Calculations on cod adsorbed on Si-terminated IrSi(011) (axes b < a < c) (cod: 1,5-cyclooctadiene) with optB88-vdW//rev-vdW-DF2 (remark: the same calculation in rev-vdW-DF2 missed its lab check on binding energies) yield a Gibbs free energy change on adsorption (harmonic) at 200 °C and 10 Pa of -0.13 eV, a Gibbs free energy change on adsorption (harmonic) at 300 °C and 10 Pa of 0.19 eV and a Gibbs free energy change on adsorption (harmonic) at 400 °C and 10 Pa of 0.50 eV.
Calculations on SiI2* on Mo(111) with rev-vdW-DF2 (remark: this method missed its lab check on binding energies) yield a Gibbs free energy change on adsorption (harmonic) at 200 °C and 10 Pa of -2.73 eV, a Gibbs free energy change on adsorption (harmonic) at 300 °C and 10 Pa of -2.47 eV and a Gibbs free energy change on adsorption (harmonic) at 400 °C and 10 Pa of -2.21 eV.
Calculations on Ru(10-15) with adsorbed cyclo-C(CH2CH3)CH2CH2CH2CH2CH with optB88-vdW//rev-vdW-DF2 (remark: the same calculation in rev-vdW-DF2 missed its lab check on binding energies) yield a Gibbs free energy change on adsorption (harmonic) at 200 °C and 10 Pa of -0.74 eV, a Gibbs free energy change on adsorption (harmonic) at 300 °C and 10 Pa of -0.45 eV and a Gibbs free energy change on adsorption (harmonic) at 400 °C and 10 Pa of -0.16 eV.
With r2SCAN+rVV10//rev-vdW-DF2, we obtain for CO(ads) on NiAl(110) with Al/Ni termination (remark: the same calculation in rev-vdW-DF2 missed its lab check on binding energies) a Gibbs free energy change on adsorption (harmonic) at 200 °C and 10 Pa of -0.33 eV, a Gibbs free energy change on adsorption (harmonic) at 300 °C and 10 Pa of -0.10 eV and a Gibbs free energy change on adsorption (harmonic) at 400 °C and 10 Pa of 0.12 eV.
With r2SCAN+rVV10//rev-vdW-DF2, we obtain for AlBr2I adsorbate on Al3Ta(110), Al-terminated (remark: the same calculation in rev-vdW-DF2 missed its lab check on binding energies) a Gibbs free energy change on adsorption (harmonic) at 200 °C and 10 Pa of -1.26 eV, a Gibbs free energy change on adsorption (harmonic) at 300 °C and 10 Pa of -0.98 eV and a Gibbs free energy change on adsorption (harmonic) at 400 °C and 10 Pa of -0.72 eV.
Calculations on CH3CHCH2 adsorbed on N/Ti-terminated TiN(100) with rev-vdW-DF2 (remark: this method missed its lab check on binding energies) yield a Gibbs free energy change on adsorption (harmonic) at 200 °C and 10 Pa of 0.68 eV, a Gibbs free energy change on adsorption (harmonic) at 300 °C and 10 Pa of 0.92 eV and a Gibbs free energy change on adsorption (harmonic) at 400 °C and 10 Pa of 1.16 eV.
Calculations on CO adsorbed on Al-terminated RuAl(100) with rev-vdW-DF2 (remark: this method missed its lab check on binding energies) yield a Gibbs free energy change on adsorption (harmonic) at 200 °C and 10 Pa of 0.24 eV, a Gibbs free energy change on adsorption (harmonic) at 300 °C and 10 Pa of 0.46 eV and a Gibbs free energy change on adsorption (harmonic) at 400 °C and 10 Pa of 0.68 eV.
With optB88-vdW//rev-vdW-DF2, we obtain for CH2CHOH* on Ni(111) (remark: the same calculation in rev-vdW-DF2 missed its lab check on binding energies) a Gibbs free energy change on adsorption (harmonic) at 200 °C and 10 Pa of 0.25 eV, a Gibbs free energy change on adsorption (harmonic) at 300 °C and 10 Pa of 0.51 eV and a Gibbs free energy change on adsorption (harmonic) at 400 °C and 10 Pa of 0.77 eV.
Calculations on SiH2I2* on Cu(111) with rev-vdW-DF2 (remark: this method missed its lab check on binding energies; an adsorbate has partly split; some starts fell apart, so it may be short-lived) yield a Gibbs free energy change on adsorption (harmonic) at 200 °C and 10 Pa of -0.85 eV, a Gibbs free energy change on adsorption (harmonic) at 300 °C and 10 Pa of -0.61 eV and a Gibbs free energy change on adsorption (harmonic) at 400 °C and 10 Pa of -0.36 eV.
Calculations on AlCpCl2 adsorbed on Al/Sc-terminated Al3Sc(111) with RPBE//rev-vdW-DF2 (remark: the same calculation in rev-vdW-DF2 missed its lab check on binding energies; some starts fell apart, so it may be short-lived) yield a Gibbs free energy change on adsorption (harmonic) at 200 °C and 10 Pa of 0.72 eV, a Gibbs free energy change on adsorption (harmonic) at 300 °C and 10 Pa of 0.98 eV and a Gibbs free energy change on adsorption (harmonic) at 400 °C and 10 Pa of 1.24 eV.
With rev-vdW-DF2, we obtain for Si-terminated TiSi(210) (lattice constants b < c < a) with adsorbed C2H2 (remark: this method missed its lab check on binding energies) a Gibbs free energy change on adsorption (harmonic) at 200 °C and 10 Pa of -1.30 eV, a Gibbs free energy change on adsorption (harmonic) at 300 °C and 10 Pa of -1.04 eV and a Gibbs free energy change on adsorption (harmonic) at 400 °C and 10 Pa of -0.78 eV.
Calculations on SiF3CH3 adsorbed on Si-terminated C54-TiSi2(111) with r2SCAN+rVV10//rev-vdW-DF2 (remark: the same calculation in rev-vdW-DF2 missed its lab check on binding energies) yield a Gibbs free energy change on adsorption (harmonic) at 200 °C and 10 Pa of 0.84 eV, a Gibbs free energy change on adsorption (harmonic) at 300 °C and 10 Pa of 1.06 eV and a Gibbs free energy change on adsorption (harmonic) at 400 °C and 10 Pa of 1.28 eV.
Calculations on HMe-amd adsorbed on Rh(111) (HMe-amd: N,N'-dimethylacetamidine) with optB88-vdW//rev-vdW-DF2 (remark: the same calculation in rev-vdW-DF2 missed its lab check on binding energies) yield a Gibbs free energy change on adsorption (harmonic) at 200 °C and 10 Pa of -0.47 eV, a Gibbs free energy change on adsorption (harmonic) at 300 °C and 10 Pa of -0.14 eV and a Gibbs free energy change on adsorption (harmonic) at 400 °C and 10 Pa of 0.18 eV.
Calculations on CH3CHO* on Ir(211) with rev-vdW-DF2 (remark: this method missed its lab check on binding energies) yield a Gibbs free energy change on adsorption (harmonic) at 200 °C and 10 Pa of -0.34 eV, a Gibbs free energy change on adsorption (harmonic) at 300 °C and 10 Pa of -0.07 eV and a Gibbs free energy change on adsorption (harmonic) at 400 °C and 10 Pa of 0.20 eV.
Calculations on MoBr3 adsorbate on Mo3Si(110), Si-terminated with optB88-vdW//rev-vdW-DF2 (remark: the same calculation in rev-vdW-DF2 missed its lab check on binding energies) yield a Gibbs free energy change on adsorption (harmonic) at 200 °C and 10 Pa of -3.01 eV, a Gibbs free energy change on adsorption (harmonic) at 300 °C and 10 Pa of -2.72 eV and a Gibbs free energy change on adsorption (harmonic) at 400 °C and 10 Pa of -2.43 eV.
Calculations on HN(CH3)2 adsorbed on Ni-terminated δ-Ni2Si(100) (axes b < a < c) with optB88-vdW//rev-vdW-DF2 (remark: the same calculation in rev-vdW-DF2 missed its lab check on binding energies) yield a Gibbs free energy change on adsorption (harmonic) at 200 °C and 10 Pa of -0.27 eV, a Gibbs free energy change on adsorption (harmonic) at 300 °C and 10 Pa of -0.02 eV and a Gibbs free energy change on adsorption (harmonic) at 400 °C and 10 Pa of 0.23 eV.
Calculations on Ir(CH2CHCH2)(CO)3(ads) on IrAl(110) with Al/Ir termination with optB88-vdW//rev-vdW-DF2 (remark: the same calculation in rev-vdW-DF2 missed its lab check on binding energies; some starts fell apart, so it may be short-lived) yield a Gibbs free energy change on adsorption (harmonic) at 200 °C and 10 Pa of -1.91 eV, a Gibbs free energy change on adsorption (harmonic) at 300 °C and 10 Pa of -1.59 eV and a Gibbs free energy change on adsorption (harmonic) at 400 °C and 10 Pa of -1.26 eV.
With rev-vdW-DF2, we obtain for SiH2I2(ads) on hex. MoSi2(10-11) (Si-term.) (remark: this method missed its lab check on binding energies) a Gibbs free energy change on adsorption (harmonic) at 200 °C and 10 Pa of 0.65 eV, a Gibbs free energy change on adsorption (harmonic) at 300 °C and 10 Pa of 0.90 eV and a Gibbs free energy change on adsorption (harmonic) at 400 °C and 10 Pa of 1.15 eV.
Calculations on HCHO adsorbed on Si-terminated CoSi2(111) with rev-vdW-DF2 (remark: this method missed its lab check on binding energies) yield a Gibbs free energy change on adsorption (harmonic) at 200 °C and 10 Pa of 0.11 eV, a Gibbs free energy change on adsorption (harmonic) at 300 °C and 10 Pa of 0.38 eV and a Gibbs free energy change on adsorption (harmonic) at 400 °C and 10 Pa of 0.64 eV.
With optB88-vdW//rev-vdW-DF2, we obtain for C2H4* on Co(0001) (remark: the same calculation in rev-vdW-DF2 missed its lab check on binding energies) a Gibbs free energy change on adsorption (harmonic) at 200 °C and 10 Pa of 0.14 eV, a Gibbs free energy change on adsorption (harmonic) at 300 °C and 10 Pa of 0.39 eV and a Gibbs free energy change on adsorption (harmonic) at 400 °C and 10 Pa of 0.63 eV.
Calculations on SiI3N(C(CH3)(NCH(CH3)2))(CH(CH3)2) adsorbed at the NiSi(111) facet with mixed nickel and silicon termination with optB88-vdW//rev-vdW-DF2 (remark: the same calculation in rev-vdW-DF2 missed its lab check on binding energies; a lower, chelated state may have been missed) yield a Gibbs free energy change on adsorption (harmonic) at 200 °C and 10 Pa of 0.69 eV, a Gibbs free energy change on adsorption (harmonic) at 300 °C and 10 Pa of 1.02 eV and a Gibbs free energy change on adsorption (harmonic) at 400 °C and 10 Pa of 1.34 eV.
With r2SCAN+rVV10//rev-vdW-DF2, we obtain for CH3CH2CH2N(CH3)CH3 adsorbed on Al-terminated θ-CuAl2(001) (remark: the same calculation in rev-vdW-DF2 missed its lab check on binding energies) a Gibbs free energy change on adsorption (harmonic) at 200 °C and 10 Pa of 0.27 eV, a Gibbs free energy change on adsorption (harmonic) at 300 °C and 10 Pa of 0.54 eV and a Gibbs free energy change on adsorption (harmonic) at 400 °C and 10 Pa of 0.81 eV.
Calculations on SiFI3 adsorbed on Si-terminated PtSi(011) (axes b < a < c) with optB88-vdW//rev-vdW-DF2 (remark: the same calculation in rev-vdW-DF2 missed its lab check on binding energies; a pose with a barely broken bond is lower; some starts fell apart, so it may be short-lived) yield a Gibbs free energy change on adsorption (harmonic) at 200 °C and 10 Pa of 0.58 eV, a Gibbs free energy change on adsorption (harmonic) at 300 °C and 10 Pa of 0.85 eV and a Gibbs free energy change on adsorption (harmonic) at 400 °C and 10 Pa of 1.11 eV.
With optB88-vdW//rev-vdW-DF2, we obtain for CH3C(CH3)O adsorbate on Al3Ti(110), Al-terminated (remark: the same calculation in rev-vdW-DF2 missed its lab check on binding energies) a Gibbs free energy change on adsorption (harmonic) at 200 °C and 10 Pa of 0.08 eV, a Gibbs free energy change on adsorption (harmonic) at 300 °C and 10 Pa of 0.37 eV and a Gibbs free energy change on adsorption (harmonic) at 400 °C and 10 Pa of 0.66 eV.
Calculations on F atom adsorbed on the Si/Ti-terminated (0001) surface of Ti5Si3 with r2SCAN+rVV10//rev-vdW-DF2 (remark: the same calculation in rev-vdW-DF2 missed its lab check on binding energies; run without spin, with rev-vdW-DF2's change with spin added; the program warned about an electronic state) yield a Gibbs free energy change on adsorption (harmonic) at 200 °C and 10 Pa of -5.40 eV, a Gibbs free energy change on adsorption (harmonic) at 300 °C and 10 Pa of -5.18 eV and a Gibbs free energy change on adsorption (harmonic) at 400 °C and 10 Pa of -4.97 eV.
With r2SCAN+rVV10//rev-vdW-DF2, we obtain for MoOCl4 on Mo/N-terminated β-Mo2N(001) (remark: the same calculation in rev-vdW-DF2 missed its lab check on binding energies; some starts fell apart, so it may be short-lived) a Gibbs free energy change on adsorption (harmonic) at 200 °C and 10 Pa of -5.52 eV, a Gibbs free energy change on adsorption (harmonic) at 300 °C and 10 Pa of -5.23 eV and a Gibbs free energy change on adsorption (harmonic) at 400 °C and 10 Pa of -4.94 eV.